Compound  Case  Method  Remark  Result
the gas-phase protolysis Pt(CH3)2(cod) + H2O2 → Pt(CH3)(OOH)(cod) + CH4  cod: 1,5-cyclooctadiene  ωB97M-V//ωB97X-D3(BJ)  this method missed its lab check on transition metals' reaction enthalpies  enthalpy change from reactants to products at 298 K -49.5 kJ mol⁻¹; reaction free energy ΔG at 100 °C and 1 bar -41.0 kJ mol⁻¹; reaction free energy ΔG at 200 °C and 1 bar -38.6 kJ mol⁻¹; reaction free energy ΔG at 300 °C and 1 bar -36.0 kJ mol⁻¹; reaction free energy ΔG at 400 °C and 1 bar -33.5 kJ mol⁻¹
gas-phase SiH2Cl2 activation by Ir(CH2CHCH2)(CO)3 through oxidative addition to yield IrH(CH2CHCH2)(SiHCl2)(CO)3  -  ωB97M-V//ωB97X-D3(BJ)  this method missed its lab check on transition metals' reaction enthalpies  enthalpy change from reactants to products at 298 K -69.9 kJ mol⁻¹; reaction free energy ΔG at 100 °C and 1 bar -7.0 kJ mol⁻¹; reaction free energy ΔG at 200 °C and 1 bar 10.7 kJ mol⁻¹; reaction free energy ΔG at 300 °C and 1 bar 28.4 kJ mol⁻¹; reaction free energy ΔG at 400 °C and 1 bar 46.0 kJ mol⁻¹
the gas-phase abstraction Pt(CH3)2(cod) + O → Pt(cyclo[CH2CH2CHCHCH2CHCHCH])(CH3)2 + OH  cod: 1,5-cyclooctadiene  PW6B95-D3(BJ)//ωB97X-D3(BJ)  the same calculation in ωB97M-V missed its lab check on transition metals' reaction enthalpies  enthalpy change from reactants to products at 298 K -62.7 kJ mol⁻¹
the gas-phase insertion RhH(CO)4 + SiHCl → Rh(SiH2Cl)(CO)4  -  r²SCAN-D4//ωB97X-D3(BJ)  the same calculation in ωB97M-V missed its lab check on transition metals' reaction enthalpies  enthalpy change from reactants to products at 298 K -253.1 kJ mol⁻¹
the gas-phase oxidative addition Rh(hfac)(CO) + SiH2Cl2 → Rh(SiH2Cl)(hfac)Cl(CO)  hfac: hexafluoroacetylacetonate  PW6B95-D3(BJ)//ωB97X-D3(BJ)  the same calculation in ωB97M-V missed its lab check on transition metals' reaction enthalpies  enthalpy change from reactants to products at 298 K -106.2 kJ mol⁻¹
the gas-phase ligand exchange SiCl3CH2CH3 + Zn(C2H5)2 → SiCl2(CH2CH3)2 + Zn(C2H5)Cl  -  PW6B95-D3(BJ)//ωB97X-D3(BJ)  not checked against measurements  enthalpy change from reactants to products at 298 K -86.1 kJ mol⁻¹
the gas-phase abstraction Ni(Me-amd)2 + OH → Ni(CH3NC(CH3)NCH2)(Me-amd) + H2O  Me-amd: N,N'-dimethylacetamidinate  PBE0-D3(BJ)//ωB97X-D3(BJ)  the same calculation in ωB97M-V missed its lab check on transition metals' reaction enthalpies; spin-contaminated  enthalpy change from reactants to products at 298 K -143.6 kJ mol⁻¹
bimolecular gas-phase exchange HfH2F2 + BH3 → HfH3F + BH2F  -  CCSD(T)//ωB97X-D3(BJ)  not checked against measurements  enthalpy change from reactants to products at 298 K 97.9 kJ mol⁻¹
gas-phase protolysis Ni(CH2CHCH2)Cp + HN(CH3)2 → Ni(N(CH3)2)Cp + CH3CHCH2  -  r²SCAN-D4//ωB97X-D3(BJ)  the same calculation in ωB97M-V missed its lab check on transition metals' reaction enthalpies  enthalpy change from reactants to products at 298 K 64.1 kJ mol⁻¹
the gas-phase oxidative addition Ir(hfac)(CO)2 + SiH4 → IrH(SiH3)(hfac)(CO)2  hfac: hexafluoroacetylacetonate  PBE0-D3(BJ)//ωB97X-D3(BJ)  the same calculation in ωB97M-V missed its lab check on transition metals' reaction enthalpies  enthalpy change from reactants to products at 298 K -37.1 kJ mol⁻¹
gas-phase abstraction Cu(P(CH3)3)(acac) + Cl → Cu(CH3C(O)CHC(CH2)O)(P(CH3)3) + HCl  acac: acetylacetonate  r²SCAN-D4//ωB97X-D3(BJ)  the same calculation in ωB97M-V missed its lab check on transition metals' reaction enthalpies  enthalpy change from reactants to products at 298 K -56.6 kJ mol⁻¹
homogeneous gas-phase protolytic reaction between Mo(NH2)Cl4 and NH3 producing Mo(NH2)2Cl3 and HCl  -  r²SCAN-D4//ωB97X-D3(BJ)  the same calculation in ωB97M-V missed its lab check on transition metals' reaction enthalpies  enthalpy change from reactants to products at 298 K 21.9 kJ mol⁻¹
homogeneous gas-phase protolytic reaction between TaBr5 and CH3SH producing Ta(CH3S)Br4 and HBr  -  PW6B95-D3(BJ)//ωB97X-D3(BJ)  the same calculation in ωB97M-V missed its lab check on transition metals' reaction enthalpies  enthalpy change from reactants to products at 298 K 15.8 kJ mol⁻¹
homogeneous gas-phase protolytic reaction between SiI2(OCH3)2 and HI producing SiI3OCH3 and CH3OH  -  PW6B95-D3(BJ)//ωB97X-D3(BJ)  -  enthalpy change from reactants to products at 298 K 39.6 kJ mol⁻¹
gas-phase reaction CoCp2 + Si(NH2)4 → Co(NH2)Cp + Si(NH2)3(cyclo[CHCHCHCHCH])  second reactant: a molecular model of an amino group; surface modeled: silicon nitride  r²SCAN-D4//ωB97X-D3(BJ)  not checked against measurements  enthalpy change from reactants to products at 298 K 206.9 kJ mol⁻¹
bimolecular gas-phase exchange RuCl4 + GeH4 → RuHCl3 + GeH3Cl  -  PW6B95-D3(BJ)//ωB97X-D3(BJ)  not checked against measurements; a ground state's spin is unsure  enthalpy change from reactants to products at 298 K -43.1 kJ mol⁻¹
gas-phase allyl/hydride exchange between CpMo(CO)2(C3H5) and SiH2Cl2, forming CpMo(CO)2H and SiHCl2CH2CHCH2  -  ωB97M-V//ωB97X-D3(BJ)  not checked against measurements  enthalpy change from reactants to products at 298 K 125.5 kJ mol⁻¹; reaction free energy ΔG at 100 °C and 1 bar 110.2 kJ mol⁻¹; reaction free energy ΔG at 200 °C and 1 bar 106.6 kJ mol⁻¹; reaction free energy ΔG at 300 °C and 1 bar 103.0 kJ mol⁻¹; reaction free energy ΔG at 400 °C and 1 bar 99.4 kJ mol⁻¹
the gas-phase insertion Al(CH3)3 + SiHCl → Al(SiHClCH3)(CH3)2  -  PW6B95-D3(BJ)//ωB97X-D3(BJ)  an atom bridges the metal and another atom in the product  enthalpy change from reactants to products at 298 K -195.5 kJ mol⁻¹
homogeneous gas-phase protolytic reaction between RuCl2(CO)3 and CH3OH producing Ru(CH3O)Cl(CO)3 and HCl  -  ωB97M-V//ωB97X-D3(BJ)  this method missed its lab check on transition metals' reaction enthalpies  enthalpy change from reactants to products at 298 K 56.9 kJ mol⁻¹; reaction free energy ΔG at 100 °C and 1 bar 63.8 kJ mol⁻¹; reaction free energy ΔG at 200 °C and 1 bar 65.5 kJ mol⁻¹; reaction free energy ΔG at 300 °C and 1 bar 67.1 kJ mol⁻¹; reaction free energy ΔG at 400 °C and 1 bar 68.5 kJ mol⁻¹
homogeneous gas-phase protolytic reaction between PtF5I and HI producing PtF4I2 and HF  -  CCSD(T)//ωB97X-D3(BJ)  the same calculation in ωB97M-V missed its lab check on transition metals' reaction enthalpies; strong spin-orbit coupling is left out  enthalpy change from reactants to products at 298 K -163.5 kJ mol⁻¹
bimolecular gas-phase exchange Mo(CH2CHCH2)4 + BH3 → MoH(CH2CHCH2)3 + BH2CH2CHCH2  -  ωB97M-V//ωB97X-D3(BJ)  not checked against measurements  enthalpy change from reactants to products at 298 K 21.8 kJ mol⁻¹; reaction free energy ΔG at 100 °C and 1 bar -8.5 kJ mol⁻¹; reaction free energy ΔG at 200 °C and 1 bar -16.1 kJ mol⁻¹; reaction free energy ΔG at 300 °C and 1 bar -23.6 kJ mol⁻¹; reaction free energy ΔG at 400 °C and 1 bar -31.0 kJ mol⁻¹
gas-phase reaction of Sc(N(CH3)2)3 with SiH4 to form Sc(N(CH3)2)2(SiH3) and HN(CH3)2  -  r²SCAN-D4//ωB97X-D3(BJ)  not checked against measurements  enthalpy change from reactants to products at 298 K 91.7 kJ mol⁻¹
gas-phase ligand exchange Ni(EtCp)2 + AlCl3 → Ni(EtCp)Cl + Al(EtCp)Cl2  -  ωB97M-V//ωB97X-D3(BJ)  not checked against measurements  enthalpy change from reactants to products at 298 K 52.3 kJ mol⁻¹; reaction free energy ΔG at 100 °C and 1 bar 42.9 kJ mol⁻¹; reaction free energy ΔG at 200 °C and 1 bar 40.6 kJ mol⁻¹; reaction free energy ΔG at 300 °C and 1 bar 38.5 kJ mol⁻¹; reaction free energy ΔG at 400 °C and 1 bar 36.4 kJ mol⁻¹
the gas-phase protolysis Nb(N(CH3)2)5 + N2H4 → Nb(N(CH3)2)4(NH2NH) + HN(CH3)2  -  PW6B95-D3(BJ)//ωB97X-D3(BJ)  the same calculation in ωB97M-V missed its lab check on transition metals' reaction enthalpies  enthalpy change from reactants to products at 298 K -16.2 kJ mol⁻¹
homogeneous gas-phase protolytic reaction between TaCl4F and HF producing TaCl3F2 and HCl  -  CCSD(T)//ωB97X-D3(BJ)  the same calculation in ωB97M-V missed its lab check on transition metals' reaction enthalpies  enthalpy change from reactants to products at 298 K -33.5 kJ mol⁻¹
WO2Cl2(g) + HN(CH3)2(g) → WO2(N(CH3)2)Cl(g) + HCl(g)  -  PW6B95-D3(BJ)//ωB97X-D3(BJ)  the same calculation in ωB97M-V missed its lab check on transition metals' reaction enthalpies  enthalpy change from reactants to products at 298 K 9.6 kJ mol⁻¹
homogeneous gas-phase protolytic reaction between In(CH3)2(OH) and H2O producing In(CH3)(OH)2 and CH4  -  CCSD(T)//ωB97X-D3(BJ)  -  enthalpy change from reactants to products at 298 K -53.6 kJ mol⁻¹
abstraction reaction RuCl4 + CH3 → RuCl3 + CH3Cl in the gas phase  -  PBE0-D3(BJ)//ωB97X-D3(BJ)  the same calculation in ωB97M-V missed its lab check on transition metals' reaction enthalpies; a ground state's spin is unsure  enthalpy change from reactants to products at 298 K -112.6 kJ mol⁻¹
gas-phase protolysis TaHCp2Cl2 + HCl → TaCp2Cl3 + H2  -  PBE0-D3(BJ)//ωB97X-D3(BJ)  the same calculation in ωB97M-V missed its lab check on transition metals' reaction enthalpies  enthalpy change from reactants to products at 298 K -31.7 kJ mol⁻¹
homogeneous gas-phase protolytic reaction between MoO2I2 and H2O2 producing MoO2(OOH)I and HI  -  ωB97M-V//ωB97X-D3(BJ)  this method missed its lab check on transition metals' reaction enthalpies  enthalpy change from reactants to products at 298 K 10.6 kJ mol⁻¹; reaction free energy ΔG at 100 °C and 1 bar 14.9 kJ mol⁻¹; reaction free energy ΔG at 200 °C and 1 bar 15.8 kJ mol⁻¹; reaction free energy ΔG at 300 °C and 1 bar 16.5 kJ mol⁻¹; reaction free energy ΔG at 400 °C and 1 bar 17.1 kJ mol⁻¹
gas-phase reaction (MeCp)Rh(1,3-chd) + HCOOH → Rh(HCOO)(1,3-chd) + MeCpH  MeCpH: 1-methylcyclopentadiene, chd: 1,3-cyclohexadiene  ωB97M-V//ωB97X-D3(BJ)  this method missed its lab check on transition metals' reaction enthalpies  enthalpy change from reactants to products at 298 K 93.4 kJ mol⁻¹; reaction free energy ΔG at 100 °C and 1 bar 86.4 kJ mol⁻¹; reaction free energy ΔG at 200 °C and 1 bar 84.6 kJ mol⁻¹; reaction free energy ΔG at 300 °C and 1 bar 82.9 kJ mol⁻¹; reaction free energy ΔG at 400 °C and 1 bar 81.2 kJ mol⁻¹
the gas-phase protolysis Si(CH3)3(OCH3) + CH3OH → Si(CH3)2(OCH3)2 + CH4  -  PBE0-D3(BJ)//ωB97X-D3(BJ)  -  enthalpy change from reactants to products at 298 K -112.4 kJ mol⁻¹